{"compound": "Ca3Hf2S7", "space_group": "#139", "method": "HSE06", "volume [Å³ per atom]": 23.9}
{"compound": "AlGaS4Sr", "space_group": "#125", "method": "PBEsol", "lowest ω_opt(Γ) (< 0 if imaginary) [1/cm]": 58.13}
{"compound": "Ir3Ru3Ti2", "space_group": "#164", "method": "LDA", "volume [Å³ per atom]": 13.8}
{"compound": "Co2PdRu", "space_group": "#11", "method": "PBEsol", "near-Fermi-level density of states (DOS, window half-width ≈ 0.2 eV) [states/eV per atom]": 1.140, "spin polarisation near the Fermi level [%]": -29.65, "largest on-site spin moment [Bohr magnetons]": 1.788}
{"compound": "Ag2CuFeO8P2", "space_group": "#81", "system": "+1.5% uniaxial strain along [001]", "method": "PBEsol", "magnetic moment [Bohr magnetons per atom]": 0.36}
{"compound": "N2TiW", "space_group": "#156", "system": "+1.6% uniaxial strain along [1-100]", "method": "MACE-MPA-0 (machine-learned potential)", "remark": "doubtful: it relaxed to a cell whose proportions differ from the given one's by over 8%", "volume [Å³ per atom]": 11.7}
{"compound": "AsBa2Cd2F2Sb", "space_group": "#99", "system": "on the lattice of Ba2Zn2AsSbF2", "method": "HSE06", "computed bandgap [eV]": 1.37}
{"compound": "AsAuSb", "space_group": "#198", "method": "r²SCAN+SOC", "E_form [eV per atom]": -0.05}
{"compound": "Ag2GaIn2Sn3", "space_group": "#21", "system": "-1% biaxial strain in the (100) plane", "method": "PBEsol", "remark": "doubtful: the k-mesh, or the interpolation on it, may be too coarse", "elastic strain energy [meV per atom]": 0.639, "avg. in-plane stress (+ = tension) [GPa]": -0.426}
{"compound": "PbPt6Ta", "space_group": "#65", "system": "Cmmm order", "method": "PBEsol", "volume [Å³ per atom]": 16.2}
{"compound": "Sr2CaAsPO8", "space_group": "R3m", "method": "PBEsol", "computed smallest direct gap [eV]": 4.473}
{"compound": "AlCa2O4", "space_group": "#139", "method": "r²SCAN-L", "near-Fermi-level density of states (DOS, window half-width ≈ 0.2 eV) [states/eV per atom]": 0.923}